With PBEsol on HSE06 geometries, we obtain for interstitial H (charge -1; 1.2 Å into the amorphous SiO2 from the interface; nearest its centre are H at 0.0 Å, O at 1.0 Å and O at 1.5 Å) in a stack of 4H-SiC(1-100) with an overlayer of SiO2 (remark: atoms' shifts narrowly missed their lab check; one small model of the interface; its carriers may lie in a trap of the stack's own; atoms move off their sites; the H stays a proton, with its electrons on the stack's own atoms) an initial-state O 1s BE with the defect minus that without it, for one atom 2.7 Å from the defect center of -0.58 eV, an initial-state Si 2p BE with the defect minus that without it, for one atom 2.8 Å from the defect center of -0.30 eV, an initial-state C 1s BE with the defect minus that without it, for one atom 2.9 Å from the defect center of -0.73 eV, a defect-induced O 1s core-level binding energy shift (initial-state approximation, single atom at 3.0 Å from the defect centre, 3rd highest in value of 3 groups there) of -2.07 eV, an initial-state O 1s BE shift due to the defect for the atom with the 2nd highest of 3 distinct values 3.0 Å from its center of -0.41 eV and a defect-induced ΔE_B(O 1s) (initial state, one atom 3.0 Å from the defect center, highest of 3 distinct values there) of -0.28 eV.

With PBEsol on r2SCAN geometries, we obtain for H on O's site (1.8 Å into the monoclinic HfO2(010) from the electrode's outer plane; nearest its centre are H at 0.0 Å, Mo at 1.8 Å and Hf at 2.1 Å) in a stack of monoclinic HfO2(010) sandwiched between Mo(110) electrodes with 5.6 additional O atoms/nm² (remark: atoms' shifts narrowly missed their lab check; one small model of the interface) a defect-induced initial-state O 1s binding-energy shift for one atom 3.0 Å from the defect center (lower-valued of 2 site types at that distance) of 0.03 eV, an initial-state O 1s BE shift due to the defect for the atom with the higher of 2 distinct values 3.0 Å from its center of 0.15 eV, an initial-state Mo 3d BE with the defect minus that without it, for one atom 3.0 Å from the defect center of -0.01 eV, an initial-state Mo 3d BE with the defect minus that without it, for one atom 3.1 Å from the defect center of 0.03 eV, an initial-state O 1s BE with the defect minus that without it, for one atom 3.3 Å from the defect center of 0.04 eV and a change in Mo 3d binding energy on introducing the defect (initial-state model, 2-atom average at 3.5 Å from the defect centre) of -0.04 eV.